crystal	symmetry	system	method	remark	result
CH2CH2OH adsorbed on Ru(0001) precovered with 1.9 (MeCp) per nm²	-	1.59 nm² cell	r2SCAN+rVV10//rev-vdW-DF2	the same calculation in rev-vdW-DF2 missed its lab check on clean surfaces; the clean surface's cell may differ in width	change in adsorbate binding energy from the clean surface (positive = weakened, negative = strengthened) 0.34 eV
α-Al2O3	R-3c	La on Al's site next to La on Al's site, charge +1, spin 1/2, about C1 symmetry, nucleus: Al with 6 O at 1.81 to 1.97 Å, 1.97 Å from the atom with the most spin	DD-PBE0 on HSE06 geometries	the sign means little, as η is near 1	²⁷Al CQ -6.05 MHz
aqueous conversion of [Bi(C4H5O6)(H2O)7]²⁺ (square antiprismatic, singlet, ligand bound by 1 carboxyl O, protonated at alcohol O ×2 and carboxyl O) to [Bi(C4H5O6)(H2O)6]²⁺ (pentagonal bipyramidal, singlet, ligand bound by 1 carboxyl O, protonated at alcohol O ×2 and carboxyl O)	-	balanced by liquid water; ligand, in any protonation state: L-tartrate	LC-ωPBE-D3(BJ)/SMD//B3LYP-D4 with no outer waters	not checked against measurements	standard Gibbs energy change (ΔG°, 25 °C) 16.1 kJ/mol
SnO2 (P42/mnm) with Br on 1.04% of the O sites (5.7×10²⁰ cm⁻³)	-	periodic array of neutral dopants, at the undoped r2SCAN lattice, site symmetry mm2, no spin-orbit coupling	LAK on r2SCAN geometries	the same calculation in HSE06 missed its lab check; another form is close in energy, and other methods may prefer it	rigid-band blue shift of the absorption edge of the undoped host at the same electron density 0.990 eV; optical effective mass for the same electron doping modeled by a rigid Fermi-level shift in the undoped host 0.350 mₑ; unscreened Drude plasma frequency of the pure host with equivalent rigid-band electron doping 1.50 eV
gaseous ZnMe(CF3)	-	name: methyl(trifluoromethyl)zinc	binary-encounter-Bethe (BEB) theory on G0W0 levels//ωB97X-D3(BJ)	not checked against measurements	incident electron energy at maximum ionization cross section 104 eV
added boron atom in amorphous Ru50Ta50	-	averaged over structural models, ZPE neglected	PBEsol on rescaled r2SCAN geometries	not checked against measurements; a learned potential made the glass	solution energy at the most stable site per atom, relative to α-rhombohedral B -1.36 eV
HfO2	Pca21	C_O–H_i pair, charge +1, at a 3-fold site of O, C1 symmetry, local vibrational mode: the highest of 4, mainly a stretch of C-H	RPBE at r2SCAN's lattice	-	harmonic wavenumber 3012 cm^-1
antipolar orthorhombic (Pbca) HfO2 with Sr on 6.25% of the cation sites and W on 6.25% of the cation sites	-	stress-free, one quasi-random Hf28Sr2W2O64 cell	DFT (PBEsol)	not checked against measurements	minimum pseudocubic lattice parameter 5.023 angstrom; intermediate edge length of the pseudocubic cell 5.077 angstrom; maximum pseudocubic lattice parameter 5.228 angstrom
interstitial Ni atom in organosilicate glass (SiCOH) with CH3:Si = 1:1	-	charge state +1, averaged over cells	PBEsol on r2SCAN geometries	not checked against measurements; the glass is a bond-switching model	diffusion barrier for 10 Å of travel starting at the global-minimum site 0.89 eV
gaseous WF2Cl3	-	name: trichlorodifluorotungsten	binary-encounter-Bethe (BEB) theory on G0W0 levels//ωB97X-D3(BJ)	not checked against measurements	total electron-impact ionization cross section Q_ion(10 eV) 0.0504 Å²; total electron-impact ionization cross section Q_ion(12 eV) 0.205 Å²; total electron-impact ionization cross section Q_ion(15 eV) 1.83 Å²; total electron-impact ionization cross section Q_ion(20 eV) 5.49 Å²; total electron-impact ionization cross section Q_ion(30 eV) 10.8 Å²; total electron-impact ionization cross section Q_ion(50 eV) 15.3 Å²
F-43m phase of BP with Be-for-B substitution at 3.12% of the B positions (doping level 1.3×10²¹ cm⁻³)	-	periodic dopants in charge state q = 0, undoped lattice parameters from r2SCAN, w/o SOC	HSE06 on r2SCAN geometries	not checked against measurements	host-core-aligned shift of the valence band maximum (VBM) with doping 0.198 eV; unfolded spectral weight of the valence band maximum 94 %; beryllium character of the valence band edge 2.9 %; doping-induced conduction band edge shift (aligned at the host cores) 0.089 eV; Bloch character retained by the conduction band edge 98 %; CBM weight on Be 0.8 %
HfZrO4	Pc	F_O–Sc_Hf pair, polar orthorhombic phase, Hf and Zr in alternate (001) planes, charge -1, spin 1/2, on the O site with 2 Hf and 1 Zr at a mean 2.11 Å, about C1 symmetry, nucleus: O with 2 Hf at 2.03 to 2.16 Å and 1 Zr at 2.12 Å, 3.51 Å from the atom with the most spin	hybrid DFT (HSE06)	-	principal component of A(¹⁷O) with the smallest absolute value -18.8 MHz; intermediate-magnitude principal value of the ¹⁷O hyperfine tensor -18.9 MHz; ¹⁷O principal hyperfine coupling constant (largest in magnitude) -29.0 MHz; core spin-polarisation contribution to A_iso(¹⁷O) 2.28 MHz
SiH2I coadsorbed with a pre-existing acetylacetonate adlayer (1.9 acac per nm²) on a Ni/Si-terminated NiSi(111) slab	-	1.54 nm² cell, acac: acetylacetonate	rev-vdW-DF2	-	shortest adsorbate-surface Si-Si bond length 2.29 angstrom; d(Si_ads–Ni_surf), shortest 2.53 angstrom; d(H_ads–Ni_surf), shortest 1.67 angstrom; longest Si–H bond in the adsorbed species 1.60 angstrom; Si–I bond length in the adsorbate 2.49 angstrom
amorphous In-Zn oxide (In:Zn = 5:1)	-	O atom (bonded to 4 In at 2.11 to 2.46 Å), defect-free, quenched sample 3	LAK on r2SCAN geometries	such values missed their lab check; a learned potential made the glass	¹⁷O quadrupole coupling constant (C_Q) 3.22 MHz
TiN	Fm-3m	ordered alloy with Zr substituting for 1 of 8 Ti atoms, neutral Ti7ZrN8 cell of symmetry Fm-3m, in tension along [100], other stresses relaxed	DFT (r2SCAN)	-	transverse strain ε⊥ orthogonal to [010] and the load under an applied tensile strain of 15% -2.1 %; transverse strain ε⊥ orthogonal to [010] and the load under an applied tensile strain of 17.5% -2.5 %; transverse strain ε⊥ orthogonal to [010] and the load under an applied tensile strain of 20% -2.7 %
one H₂O impurity, intact or dissociated to a hydroxyl pair, in a-Ga-Zn-O (Ga:Zn = 1:2)	-	at a site beside a void where it rests at charge 0 as two hydroxyls, with O bonded to Zn at 1.98 Å, Zn at 2.00 Å, Zn at 2.11 Å, and O bonded to Zn at 1.89 Å, Zn at 1.94 Å, Zn at 2.22 Å	DFT (r2SCAN)	a learned potential made the glass; not checked against measurements, and a related check on crystals missed; one site in one model	reaction energy for dissociation of the molecule into two hydroxyls -0.72 eV
MeOH adsorbed on α-quartz SiO2(10-10) with 7.6 vicinal silanols per nm²	-	0.76 intact molecules per nm²	r2SCAN+rVV10	this method missed its lab check	Ead (negative values indicate attraction to the surface) -0.75 eV
4H-SiC	P63mc	Ga_Si–Mg_Si pair, 4H polytype, charge -1, Cs symmetry, local vibrational mode: the 2nd highest of 3, mostly of atoms other than the defect's Mg, in a phonon gap	RPBE at r2SCAN's lattice	its lab check passed, but had no case like this; the ground state's spin is unsure	harmonic wavenumber 674 cm^-1
Ru(CO)5 on Al/Ru-terminated RuAl(110)	-	-	RPBE//rev-vdW-DF2	the same calculation in rev-vdW-DF2 missed its lab check on binding energies; a pose with a barely broken bond is lower; some starts fell apart, so it may be short-lived	ΔG_ads (harmonic approximation, 200 °C, 10 Pa) -0.69 eV; ΔG_ads (harmonic approximation, 300 °C, 10 Pa) -0.38 eV; ΔG_ads (harmonic approximation, 400 °C, 10 Pa) -0.07 eV
amorphous gallium zinc oxide with an atomic Ga:Zn ratio of 1:1	-	Zn atom (bonded to 3 O and 1 H; to 4 O without the defect; 1.77 Å from the defect) at an O vacancy holding two H (charge 0; as two H on metals; the missing O was bonded to 1 Ga and 2 Zn; nearest metals Ga at 1.8 Å, Zn at 2.0 Å, Zn at 2.1 Å, Zn at 2.8 Å and Zn at 3.7 Å)	DFT (r2SCAN)	such values missed their lab check; a learned potential made the glass	C_Q(⁶⁷Zn) -19.4 MHz; asymmetry ηQ of the quadrupole coupling tensor 0.49
ScF3(100) (5-fold-coordinated site)	-	ligand transfer F* + HBr → Br* + HF, which hands Br to a top Sc atom (originally bonded to 5 F), cell area 1.62 nm²	ωB97M-V//r2SCAN+rVV10	r2SCAN+rVV10 missed its lab check on barriers; a higher saddle may lie on the way; a lower path may exist; a more strongly bound state lies off this path; the saddle covers only a later part of the step; the saddle may be that of another motion	largest cumulative energy rise from any state to a later one on the reaction and desorption pathway 0.81 eV
rutile GeO2 (P42/mnm) with a 6.25% Sn fraction on the Ge sublattice (2.2×10²¹ cm⁻³)	-	periodic dopants in charge state q = 0, undoped lattice parameters from r2SCAN, w/o SOC	LAK on r2SCAN geometries	not checked against measurements	host-core-aligned shift of the valence band maximum (VBM) with doping -0.025 eV; unfolded spectral weight of the valence band maximum 99 %; tin character of the valence band edge 0.0 %; doping-induced conduction band edge shift (aligned at the host cores) 0.130 eV; Bloch character retained by the conduction band edge 98 %; CBM weight on Sn 3.1 %
Ta(HI)NI3* → TaNI3* + HI* on the N-terminated ε-TaN(10-11) surface	-	-	optB88-vdW//rev-vdW-DF2	this method puts whole depositions too far uphill	reaction energy at infinite separation of the adsorbed species -1.04 eV
rearranged form of fluorinated wurtzite ZnO(10-10), with F	-	recoil ejection of F from the surface, kick along the outward normal to the F atom, which has 2 F-Zn bonds to the surface and is outermost, 1.34 nm² cell at 0 K	DFT (r2SCAN)	on a coarse k-mesh that may miss the band edges	calculated slab band gap before the recoil 1.81 eV
InAlP2 in the P-4m2 structure with 12.5% Cd occupancy of the Al sublattice (1.4×10²¹ cm⁻³)	-	ordered alloy phase, periodic dopants in the neutral charge state, undoped r2SCAN lattice vectors, spin-orbit effects omitted	TASK on r2SCAN geometries	not checked against measurements; the band is ill-defined at some k-points	spectral weight retained by the unfolded band at EF 66 %; Cd-derived fraction of the band at the Fermi level EF 6.0 %; site-projected band weight at the Fermi surface (replaced atom, before doping) 0.7 %
BH3* + I* → BH2* + HI* over Mo(321) at an I precoverage of 6.3 per nm²	-	A = 1.11 nm²	rev-vdW-DF2	the barrier may be too high, as the path starts above the reactants' lowest state; the layer rearranges into a higher form than its reference, and a lower one may exist	stretched B-H bond length in the TS geometry (bond breaking) 1.63 angstrom; TS H···I distance (bond formation) 1.87 angstrom; modulus of the imaginary harmonic frequency of the transition structure on a rigid slab 779 cm^-1; net QTAIM charge on the adsorbate in the transition state -0.99 e; zero-point vibrational energy correction to the forward reaction barrier -0.16 eV
aqueous-phase oxidation of InCl2(H2O)-NH2 (a model cluster for InN) with Br2 at the In-N bond	-	with 3 extra water molecules treated explicitly, 1 mol L⁻¹ etchant, oxidation via a multistep mechanism	ωB97M-V/SMD//B3LYP-D4	this method missed its lab check; no saddle was found, so a constrained structure stands in for it; includes the metal's uptake of water; the metal may hold too few waters	electronic energy of the first transition state (N-Br bond formation) relative to the separated reactants 7.0 kJ/mol; ΔE‡_elec (separated reactants → TS2, Br–Br bond rupture) -78.5 kJ/mol
a-In–Ga–Zn–O with cation ratio In:Ga:Zn = 1:2:1	-	O atom (bonded to 2 In and 1 Ga; 2.54 Å from the defect) at an O vacancy (charge +2; the missing O was bonded to 1 In and 2 Ga; nearest metals In at 2.4 Å, Ga at 2.4 Å, Zn at 2.7 Å, Zn at 2.8 Å and Zn at 3.0 Å)	DFT (r2SCAN)	not checked against measurements; a learned potential made the glass; without the cell's charged background, about 0.2 eV higher per unit of positive charge; with the core hole its sign may differ	O 1s binding energy shift in the initial-state approximation, relative to the O mean in the pristine film -0.04 eV; initial-state contribution to the O 1s binding energy shift, referenced to the same atom with no defect present 0.21 eV
clean GaAs(110)	-	C atom (bonded to O and Co; one of 2 alike) of intact adsorbed CoCp(CO)2, adsorbed at a surface density of 0.74 × 10¹⁴ per cm²	PBEsol ΔSCF on r2SCAN+rVV10 geometries	not checked against measurements; less sure, as electrons probably drifted into a level that the hole pulls down	core-level C 1s binding-energy shift (relative to C bonded to O and Co in gaseous CoCp(CO)2) -0.41 eV
hydroxylated rutile SnO2(110), with 4.7 terminal OH and 4.7 bridging OH per nm²	-	ordered monolayer of the aminosilane C12H29NSi (O-H* + R-SiMe2(NMe2) → O-SiMe2R* + HNMe2, R = octyl), coverage 3.11 molecules nm⁻², 2 per surface cell	rev-vdW-DF2	this kind of calculation missed its lab check; sensitive to the slab's thickness; such changes were mostly too negative	vacuum level shift ΔE_vac on coating, excluding band bending -0.39 eV
GaF3(01-12) (5-fold-coordinated site)	-	ligand transfer F* + BCl3 → Cl* + BFCl2, which hands Cl to a top Ga atom (originally bonded to 5 F; already with 2 Cl in place of as many F), cell area 2.01 nm²	transition-state theory on r2SCAN+rVV10	this method missed its lab check on barriers; a higher saddle may lie on the way; other bonds change too; the saddle covers only a later part of the step	log10(rate/s⁻¹) per free site, from the gas at 1 Torr and 250 °C -6.9; log10(rate/s⁻¹) per free site, from the gas at 1 Torr and 350 °C -5.7; base-10 logarithm of the forward rate constant in s⁻¹ at 150 °C, with the adsorbed state as the initial state -10.3; base-10 logarithm of the forward rate constant in s⁻¹ at 250 °C, with the adsorbed state as the initial state -5.8; base-10 logarithm of the forward rate constant in s⁻¹ at 350 °C, with the adsorbed state as the initial state -2.8
hydroxylated hexagonal La2O3(0001) at a coverage of 10.0 OH per nm²	-	band of the bend of OH bonded to two La (mixed with the bend of OH bonded to three La; the 3rd highest in wavenumber of 3 such; one mode per cell) at the reacting site before the step O-H* + HfCl4 → O-HfCl3* + HCl, simulation cell of 1.2 nm²	r2SCAN+rVV10	not checked against measurements; one of several forms of this termination	infrared intensity per cell for polarization perpendicular to the surface 9.7 km/mol